Simulation summary

Q: What does EV93 give for CdAl2O4 (R3m)?
A: The directional harmonic mean hole mass ⟨1/m_h*⟩⁻¹ is 4.745 m₀.

Q: What does r2SCAN give for B-Ta2O5 (C2/c)?
A: The directional harmonic mean hole mass ⟨1/m_h*⟩⁻¹ is 3.905 m₀.

Q: What does r2SCAN give for MgTa2O6 (P42/mnm) (+3% uniaxial strain along [110], other dimensions held)?
A: The directional harmonic mean hole mass ⟨1/m_h*⟩⁻¹ is 2.141 m₀, the total energy per atom referenced to zero strain is 12.26 meV per atom and the uniaxial stress σ (positive in tension) is 11.06 GPa.

Task: estimate the PBEsol result for ordered MgS0.25Se0.75 (Amm2).
Answer: directional harmonic mean hole mass ⟨1/m_h*⟩⁻¹ 0.535 m₀

Q: What does AM05 give for Cu2MnTiS4 (Fmm2)?
A: The directional harmonic mean hole mass ⟨1/m_h*⟩⁻¹ is 0.858 m₀ and the max. atomic spin moment m_s is 4.011 Bohr magnetons.

Q: What does PBEsol give for LiH3N3C3S3Cl (R3m)?
A: The directional harmonic mean hole mass ⟨1/m_h*⟩⁻¹ is 1.040 m₀.

Task: estimate the vdW-DF-cx result for lead orthogermanate (Pb2GeO4) (I4/mmm) (16 GPa).
Answer: directional harmonic mean hole mass ⟨1/m_h*⟩⁻¹ 0.525 m₀

Task: estimate the optB88-vdW result for hexagonal lanthanum oxide (remark: doubtful).
Answer: directional harmonic mean hole mass ⟨1/m_h*⟩⁻¹ 1.716 m₀

Task: estimate the r2SCAN result for InGa2Al3P6 (R3).
Answer: directional harmonic mean hole mass ⟨1/m_h*⟩⁻¹ 0.340 m₀, shear modulus (VRH average) 49.38 GPa, Young's modulus (Voigt–Reuss–Hill average) 124.3 GPa, single-crystal elastic constant C11 158.5 GPa and single-crystal elastic constant C12 57.64 GPa

Task: estimate the PBEsol+D3 result for Ga2S3 (I41md) (+2% uniaxial strain along [001], other dimensions held).
Answer: directional harmonic mean hole mass ⟨1/m_h*⟩⁻¹ 0.684 m₀

Q: What does vdW-DF3-opt2 give for H8NC3Cl (P2_1/c) (-1.2% uniaxial strain parallel to [010])?
A: The directional harmonic mean hole mass ⟨1/m_h*⟩⁻¹ is 3.538 m₀.

Q: What does r2SCAN give for LaLu2TaO7 (Cmcm)?
A: The directional harmonic mean hole mass ⟨1/m_h*⟩⁻¹ is 1.487 m₀.